With r2SCAN+rVV10, we obtain for (tert-butyl)(dimethylamino)dimethylsilane adsorbed on bare TiN(100) (1.16 nm² cell) a nearest-neighbour distance from the molecule's N to surface Ti of 2.68 Å, a maximum relative elongation of the molecule's Si–N bonds on adsorption of 3 % and a q$_{Bader}$ of the adsorbed molecule of -0.07 e. Calculations on (dimethylamino)trimethylsilane adsorbed on amorphous TiO$_2$ film surface with an areal OH density of 4.1/nm² (1.46 nm² cell) with r2SCAN+rVV10 (remark: one patch of a glass that a learned potential made) yield a nearest-neighbour distance from the molecule's N to surface Ti of 2.36 Å, a maximum relative elongation of the molecule's Si–N bonds on adsorption of 5 % and a q$_{Bader}$ of the adsorbed molecule of 0.12 e.